{"compound": "MnTiF6 (manganese hexafluorotitanate)", "space_group": "#2", "method": "DFT-HSE06", "formation energy [eV per atom]": -3.39}
{"compound": "C14H20MnN2O10", "space_group": "#2", "method": "optB88-vdW", "formation energy [eV per atom]": -0.59}
{"compound": "Cu2Cd2PSb", "space_group": "R3m", "method": "PET-OMat-S (machine-learned potential)", "formation energy [eV per atom]": 0.13}
{"compound": "VTlBr6", "space_group": "#216", "method": "DFT-HSE06", "formation energy [eV per atom]": -0.80}
{"compound": "GeSi8C3", "space_group": "#156", "method": "mBEEF", "formation energy [eV per atom]": 0.34}
{"compound": "AgPt2Mg6", "space_group": "#164", "method": "DFT (LDA)", "remark": "doubtful: it includes the strain energy of another functional's geometry", "formation energy [eV per atom]": -0.49}
{"compound": "Ti2FeCoSb2", "space_group": "R3m", "method": "DFT-PBEsol", "formation energy [eV per atom]": -0.54}
{"compound": "SnSiC3", "space_group": "R3m", "method": "r2SCAN+rVV10", "formation energy [eV per atom]": 0.92}
{"compound": "CdLa2MnO6", "space_group": "R3", "system": "R3 order with 43% unlike pairs", "method": "DFT-r2SCAN", "formation energy [eV per atom]": -2.70}
{"compound": "HgSnAs", "space_group": "C2", "method": "WC", "remark": "doubtful: it includes the strain energy of another functional's geometry", "formation energy [eV per atom]": 0.08}
{"compound": "C2H8ClNOSn", "space_group": "P-1", "method": "HSE06+D3(BJ)", "formation energy [eV per atom]": -0.20}
{"compound": "RuCoCaGe2", "space_group": "#22", "system": "F222 configuration", "method": "DFT-PBEsol", "formation energy [eV per atom]": -0.51}
{"compound": "BaGeSi", "space_group": "#198", "method": "OFR2", "remark": "doubtful: it includes the strain energy of another functional's geometry", "formation energy [eV per atom]": -0.49}
{"compound": "VNi2", "space_group": "I4/mmm", "method": "DFT-r2SCAN", "formation energy [eV per atom]": -0.20}
{"compound": "C8H6O2", "space_group": "#14", "method": "optB88-vdW", "remark": "doubtful: it includes the strain energy of another functional's geometry", "formation energy [eV per atom]": -0.17}
{"compound": "Cu5Ru6Co", "space_group": "#71", "method": "PET-OMat-S (machine-learned potential)", "formation energy [eV per atom]": 0.36}
{"compound": "Y8Te3Se", "space_group": "#38", "method": "DFT-HSE06", "remark": "doubtful: it includes the strain energy of another functional's geometry", "formation energy [eV per atom]": -0.97}
{"compound": "WZnAl2", "space_group": "I-4m2", "method": "DFT-PBEsol", "formation energy [eV per atom]": -0.09}
{"compound": "Sb8SeS5", "space_group": "C2/m", "method": "r2SCAN+D3(BJ)", "formation energy [eV per atom]": -0.18}
{"compound": "TiSnSe4O12", "space_group": "P-1", "method": "DFT-r2SCAN", "formation energy [eV per atom]": -1.42}
{"compound": "Ni3Ru5", "space_group": "#229", "method": "PET-OMat-S (machine-learned potential)", "formation energy [eV per atom]": 0.37}
{"compound": "CeAu4ZnGa", "space_group": "P4/nmm", "method": "DFT-PBEsol", "formation energy [eV per atom]": -0.48}
{"compound": "Al4CuNi4Ir", "space_group": "#8", "method": "PET-OMat-S (machine-learned potential)", "formation energy [eV per atom]": -0.58}
{"compound": "Ba2Rh2Zn", "space_group": "R-3m", "method": "DFT-PBEsol", "formation energy [eV per atom]": -0.26}
{"compound": "SnPb2Si3C6", "space_group": "#1", "method": "optB88-vdW", "remark": "doubtful: it includes the strain energy of another functional's geometry", "formation energy [eV per atom]": 0.84}
{"compound": "MgCd3S2Se2", "space_group": "R3m", "method": "DFT-PBEsol", "formation energy [eV per atom]": -0.70}
{"compound": "SnPdS", "space_group": "#29", "method": "DFT-r2SCAN", "formation energy [eV per atom]": -0.55}
{"compound": "PtSnTaS6", "space_group": "#156", "method": "DFT-HSE06", "remark": "doubtful: it includes the strain energy of another functional's geometry", "formation energy [eV per atom]": -0.61}
{"compound": "W2Ti2N3", "space_group": "#139", "method": "DFT-PBEsol", "formation energy [eV per atom]": -1.17}
{"compound": "Cu4AgRh3", "space_group": "#8", "method": "DFT-HSE06", "remark": "doubtful: it includes the strain energy of another functional's geometry", "formation energy [eV per atom]": 0.13}
{"compound": "Ge5S2SeTe2", "space_group": "#166", "method": "DFT-PBEsol", "formation energy [eV per atom]": -0.17}
{"compound": "IrRh2CoAl4", "space_group": "R-3m", "method": "DFT-PBEsol", "formation energy [eV per atom]": -0.92}